| crystal | case | theory | remark | etch product desorption energy [eV] |
|---|---|---|---|---|
| fluorinated (1̄11) facet of m-HfO₂ carrying 18.3 F per square nanometre | reaction Hf(CO)* + 4 F* → Hf vacancy + HfF4(CO)(g) at a top Hf atom (originally bonded to already come out onto the surface, 6.3 Å from its site, and has 6 F), on a reconstructed surface, cell area 1.31 nm² | r²SCAN+rVV10 | not checked against measurements; a state may be metastable; the surface has many rebuilt forms, and lower ones may exist; the surface is metastable, as it has a lower form | 2.84 |
| fluorinated α-Al₂O₃(0001) with 15.3 F/nm² | reaction Al(C2H5)* + 2 F* → Al vacancy + AlF2(C2H5)(g) at a top Al atom (originally bonded to 3 O and 3 F), in-plane supercell area: 1.37 nm2 | RPBE//r²SCAN+rVV10 | not checked against measurements | 0.74 |
| amorphous HfF4 | reaction Hf(acac)* + 3 F* → Hf vacancy + HfF3(acac)(g) at a top Hf atom (originally bonded to 6 F), 1.39 nm² cell | ωB97M-V//r²SCAN+rVV10 | not checked against measurements; one site of one small amorphous model | 3.68 |
| five-coordinate site of α-AlF₃(011̄2) | reaction Al(NMe2)3* → Al vacancy + Al(NMe2)3(g) at a top Al atom (originally bonded to 5 F), in-plane supercell area: 1.92 nm2 | r²SCAN+rVV10 | not checked against measurements; a state may be metastable | 4.47 |
| β-ZrF₄(100) plus one ZrF₄ formula unit | reaction Zr(CH3)* + 3 F* → ZrF3(CH3)(g) at the added Zr atom (originally bonded to 6 F), in-plane supercell area: 1.54 nm2 | rev-vdW-DF2//r²SCAN+rVV10 | not checked against measurements | 1.30 |
| fluorinated (1̄11) facet of m-ZrO₂ carrying 18.0 F per square nanometre | reaction ZrI2* + 2 F* → Zr vacancy + ZrF2I2(g) at a top Zr atom (originally bonded to already come out onto the surface, 6.4 Å from its site, and has 6 F), on a reconstructed surface, cell area 1.33 nm² | HSE06-D3(BJ)//r²SCAN+rVV10 | not checked against measurements; a state may be metastable; the surface has many rebuilt forms, and lower ones may exist; the surface is metastable, as it has a lower form | 2.53 |
| fluorinated wurtzite ZnO(10-10), with 11.9 F per nm² | reaction Zn(CH3)2* → Zn vacancy + Zn(CH3)2(g) at a top Zn atom (originally bonded to 4 F and 1 O), 1.34 nm² cell | HSE06-D3(BJ)//r²SCAN+rVV10 | not checked against measurements; a state may be metastable; the surface is metastable, as it has a lower form | 1.12 |
| NiCl2(10-14) | reaction Ni(HCOO)2* → Ni vacancy + Ni(HCOO)2(g) at a top Ni atom (originally bonded to 5 Cl), 1.44 nm² cell | r²SCAN+rVV10 | not checked against measurements; another spin state is close in energy | 3.09 |